crystal; space group; system; theory; remark; result
CH2NH(ads) → CHNH(ads) + H(ads) on HfSi(210) (Si termination, b < c < a setting); -; -; harmonic transition-state theory on RPBE//rev-vdW-DF2; -; "base-10 logarithm of the forward reaction rate constant in s⁻¹ at 200 °C 5.9; base-10 logarithm of the forward reaction rate constant in s⁻¹ at 300 °C 7.2; base-10 logarithm of the forward reaction rate constant in s⁻¹ at 400 °C 8.1; common logarithm of the rate constant of the back reaction in s⁻¹ per site, at 300 °C and unit coverages 8.8; log10 of the reactive sticking coefficient at 300 °C -2.1"
reactant-side complex (MoOF4 + Si(OSiH3)3 → MoOF3 + SiF(OSiH3)3, gas phase); -; "doublet; second reactant: a molecular model of an E′ centre, which is a threefold Si with an unpaired electron; surface modeled: silica"; ωB97M-V//ωB97X-D3(BJ); not checked against measurements; enthalpy relative to the separated reactants at 298 K -54.9 kJ mol⁻¹
H-terminated Si(001)-(2×1) except at the reaction site; -; reaction H2O(g) → OH* + H* (dissociative adsorption) at neighbouring atoms of two dimers in one row (bare Si and bare Si), in-plane supercell area 2.36 nm²; rev-vdW-DF2//r2SCAN+rVV10; not checked against measurements; "precursor-state adsorption energy before reaction (negative = bound) -0.80 eV; overall reaction energy, from the separated reactants to the product -2.81 eV"
clean 2×1 Si(001) with all top-layer sites occupied by antimony; -; reaction Sn (adatom) + Sb (top layer) → Sn (top layer) + Sb (adatom) (an adatom's exchange into the top layer), in-plane supercell area 2.36 nm²; RPBE//r2SCAN+rVV10; "not checked against measurements; a spin crossing wasn't calculated; the path was followed in a higher electronic state"; "E_act 0.99 eV; reverse barrier 0.32 eV"
bulk α-PbO2-type (Pbcn) TiO2; -; -; r2SCAN on r2SCAN+rVV10 geometries; "not checked against measurements; these methods wrongly put other TiO2 phases below rutile"; total energy referenced to the bulk rutile structure (space group P42/mnm) -19.5 meV per cation
α-cristobalite SiO2(101) with 4.9 single silanols per nm²; -; "Cl atom (in ClMoO2; bonded to Mo) of the adsorbed product of the step O-SiMe3* + MoO2Cl2 → O-MoO2Cl* + SiMe3Cl (earlier: SiMe3(NMe2) binds at O-H and loses NMe2 as HNMe2), coverage 0.61 per nm²"; PBEsol ΔSCF on r2SCAN+rVV10 geometries; "not checked against measurements; the product may have lower forms"; Cl 2p3/2 binding energy shift relative to Cl bonded to Mo in gas-phase MoO2Cl2 -1.08 eV
H-passivated Si0.5Ge0.5(100)-2×1 (one H on every dimer atom) after an uptake of 2.4 HCl/nm²; -; recoil ejection of GeH2 from the surface, GeH2 recoiling as a unit along the outward normal, bound to the surface by 2 Ge–Ge bonds, its Ge initially 3.11 Å below the uppermost atom, 1.22 nm² supercell at 0 K; r2SCAN; on a coarse k-mesh that may miss the band edges; computed pre-kick E_gap of the slab 1.84 eV
the gas-phase dissociative electron attachment e⁻ + nPrCOOH → CH3CH2CH2CO2⁻ + H; -; parent molecule: butyric acid; B2GP-PLYP-D3(BJ)//ωB97X-D3(BJ); not checked against measurements; 0 K thermochemical threshold energy 1.30 eV
wurtzite zinc oxide; P63mc; K-on-Zn substitution, net magnetization 1 μB (q = 0), 0 μB (q = -1); HSE06 + one-dimensional multiphonon theory; such values missed their lab check badly, and real capture can be far faster; "direct multiphonon electron capture cross-section at 300 K, charge state 0 1.9e-20 cm²; direct multiphonon electron capture cross-section at 150 K, charge state 0 4.1e-22 cm²; direct multiphonon electron capture cross-section at 450 K, charge state 0 2.1e-19 cm²; direct multiphonon rate coefficient for electron capture at T = 300 K into the defect with initial charge q = 0 4.4e-13 cm³/s; apparent activation energy for thermally activated electron capture, from σ_n(T) near 300 K, capture at charge 0 0.16 eV"
gas-phase reaction e + TiCl4(OH2) → TiCl3(OH2) + Cl⁺ + 2e; -; -; ωB97M-V//ωB97X-D3(BJ); not checked against measurements; 0 K thermochemical threshold energy 15.98 eV
AuCu3-type YIn3; Pm-3m; -; r2SCAN with spin–orbit coupling; not checked against measurements; ρ₀ × λ, isotropic constant electron mean free path 11.4 ×10⁻¹⁶ Ω m²
gas-phase dissociative electron attachment e⁻ + aniline → Ph + NH2⁻; -; -; CCSD(T)//ωB97X-D3(BJ); not checked against measurements; 0 K thermochemical threshold energy 3.68 eV
gas-phase dissociative ionization e⁻ + GeMe3(acac) → GeMe3⁺ + acac + 2 e⁻; -; acac: acetylacetonato; r2SCAN-D4//ωB97X-D3(BJ); not checked against measurements; 0 K thermochemical threshold energy 9.53 eV
strontium-doped tetragonal HfO2 (space group P42/nmc) with Sr on 6.25% of its cation sites and compensating vacancies on 3.12% of its O sites; -; epitaxially strained to the (111) plane of the polar phase at -2% biaxial strain, in its own lowest-energy orientation, single Hf30Sr2O62 SQS; r2SCAN+rVV10; "this method missed its lab check; the tetragonal cell is distorted, and is tetragonal only on average"; "orientationally averaged static dielectric constant, clamped cell 26.3; static ε^S_33 in the film frame, fourfold axis at ~55° to the film normal 27.3; lowest principal static κ at fixed strain 23.8; intermediate principal value of the clamped static dielectric tensor 27.1; maximum principal static dielectric constant, strain-clamped 28.1"
a-Si3N4 surface at coverages of 4.3 nm⁻² for NH2 and 4.3 nm⁻² for NH; -; "C atom (bonded to 3 H and N; one of 8 alike) of intact adsorbed Mo(NMe2)4, at a coverage of 0.86/nm²"; r2SCAN ΔSCF on r2SCAN+rVV10 geometries; "not checked against measurements; one small patch, and a learned potential made the glass; the surface is metastable, as it has a lower form; partly dissociated, with a bond stretched by over 18%; a bond of the surface opens"; "core-level C 1s binding-energy shift (relative to C bonded to 3 H and N in gaseous Mo(NMe2)4) -0.61 eV; initial-state part of the C 1s shift (relative to C bonded to 3 H and N in gaseous Mo(NMe2)4) 0.38 eV; final-state (screening) part of the C 1s shift (relative to C bonded to 3 H and N in gaseous Mo(NMe2)4) -0.99 eV"
dipolar dissociation (DD) channel e⁻ + BCl3(OH2) → Cl⁻ + [BCl2(OH2)]⁺ + e⁻ (gas phase); -; -; ωB97M-V//ωB97X-D3(BJ); not checked against measurements; 0 K thermochemical threshold energy 7.03 eV
monolayer puckered SnS (free-standing) containing Zn_Sn; -; -; HSE06; "the defect holds the carrier little better than the perfect sheet does; such values missed their lab check"; "trap level E_t − E_v (0/2−) 2.23 eV; trap depth E_c − E_t (0/2−) 0.00 eV; (0/-2) charge transition level relative to the vacuum level -2.98 eV"
w-GaN:Sc with Sc at 16.7% of cation sites; -; zero stress, one Ga40Sc8N48 special quasirandom structure (SQS); PBEsol; the same calculation in HSE06 missed its lab check; computed energy gap (counting any defect levels) 2.3 eV
[Zn(H2O)6]^2+ + C2H3N3 <=> [Zn(C2H3N3)(H2O)5]^2+ + H2O (aqueous); -; ligand, in any protonation state: 1,2,3-triazole; r2SCAN-D4/SMD//B3LYP-D4 with 12 explicit outer waters; "the same calculation in ωB97M-V/SMD missed its lab check; the method's mean absolute error on like measurements is 1.9 log units"; lg K for complex formation at 25 °C 1.7
gaseous ZrCl2(OH)2⁻; -; doublet, anion of: dichlorodihydroxozirconium; ωB97X-D3(BJ); -; "Hirshfeld charge q(Zr) 0.40 e; partial charge per Cl atom (Hirshfeld) -0.41 e; partial charge per OH ligand by Hirshfeld partitioning -0.29 e; net Hirshfeld spin population at the Zr site 0.87; Hirshfeld spin population on each Cl atom 0.04; spin population of each hydroxido ligand (Hirshfeld) 0.02"
selenium grain-boundary diffusion along the CSL Σ5 (210)[001] symmetric tilt boundary in face-centred cubic silver; -; -; RPBE; "the same calculation in r2SCAN missed its lab check; may depend on the cell's width"; "migration energy of the substitutional selenium–silver vacancy complex along [001] 0.41 eV; migration energy of the substitutional selenium–silver vacancy complex along [1-20] 0.51 eV; activation energy for migration of the Se interstitial or interstitialcy along [001] 0.39 eV; activation energy for migration of the Se interstitial or interstitialcy along [1-20] 0.37 eV"
conversion of the adsorbed amidinate complex Al(Me-amd)Cl2 to surface-bound Al(Me-amd)Cl and Cl species on Al3Sc(111) terminated by a mixed aluminum–scandium layer; -; Me-amd: N,N'-dimethylacetamidinate; optB88-vdW//rev-vdW-DF2; "this method puts whole depositions too far uphill; a pose with a barely broken bond is lower"; ΔE_r (each adsorbed species calculated separately) -0.26 eV
aqueous HF + H3O⁺ etch step on SiN_x (cage cluster Si4(NH)6, Si-N bond broken at corner SiH-NH, other corners H-passivated); -; extra explicit H2O: 3, etchant: 1 mol/L, preassociated, mechanism: associative; LC-ωPBE-D3(BJ)/SMD//B3LYP-D4; this method missed its lab check; "free energy of the pre-reaction complex with respect to the isolated reactants at 25 °C -26.2 kJ mol⁻¹; Gibbs energy of the addition intermediate at 25 °C measured from the isolated reactants -93.8 kJ mol⁻¹; G_rel of the product complex (25 °C, reference: infinitely separated reactants) -155.7 kJ mol⁻¹"
amorphous In-Ga-Zn oxide (In:Ga:Zn = 1:1:2); -; "In atom (with a share of the trapped electrons; neighbours O at 2.13, 2.18, 2.22 and 2.25 Å; nearest metal Ga at 2.86 Å; 1.76 Å from the defect) at an O vacancy (charge 0; the missing O was bonded to 1 In, 1 Ga and 1 Zn; nearest metals Ga at 1.4 Å, In at 1.8 Å, Zn at 2.4 Å, Zn at 3.2 Å and Zn at 3.3 Å)"; r2SCAN ΔSCF; "not checked against measurements; a learned potential made the glass"; In 3d binding energy relative to the average for indium in the defect-free film -0.11 eV